Computed values

first transition state in the aqueous cleavage of the Ge-N bond of Ge(OH)3-NHGeH3 (a cluster model of germanium oxynitride) by water, 3 further explicit waters, in pure water, associative path; at this point: Ge-O forms and 2 H transfers
functional: B3LYP-D4/C-PCM
Ge-N distance (bond to the leaving group): 2.001 Å
magnitude of the imaginary frequency: 894 cm-1
Ge-O distance (forming bond): 2.238 Å
angle between the forming bond and the bond to the leaving group: 174 degrees

third intermediate in the aqueous cleavage of the Ge-N bond of GeF3-NH2 (a cluster model of the oxidised surface of a nitride of Ge) by HF with H3O⁺, 3 further explicit waters, etchant at 1 mol/L, its parts already together, associative path; at this point: adduct
functional: B3LYP-D4/C-PCM
Ge-N distance (bond to the leaving group): 1.996 Å
Ge-O distance (new bond): 1.996 Å
angle between the new bond and the bond to the leaving group: 88 degrees